DFT results

crystal & symmetry & theory & remark & ΔE$_{mix}$ vs. C2/m ScBr$_{2}$I and C2/m ScBr$_{2}$Cl [meV per atom] \\
\hline
monoclinic Sc$_{2}$Br$_{4}$ICl & Cm, monoclinic & LDA & doubtful: it includes the strain energy of another functional's geometry & 2.165 \\